First-principles data

(2×1) Si(100) with one hydrogen atom chemisorbed on each atom of the surface dimers, etch step (*Si)2(*SiH)Si• + NF3(g) → (*Si)2(*SiH)SiF + NF2(g) (the dangling bond taking F from NF3), cell area 1.18 nm² by r2SCAN+rVV10 -> dipole change Δμ per cell along the outward surface normal (TS minus starting surface) 0.00 e Å, Hirshfeld (stockholder) charge of the reacting silicon atom in the activated complex 0.04 e, Hirshfeld (stockholder) charge of the reacting nitrogen atom in the activated complex 0.21 e, Hirshfeld (stockholder) charge of the reacting fluorine atom in the activated complex -0.13 e, Δμ⊥ per cell (outward positive, post-step minus pre-step surface, any gas product gone) -0.12 e Å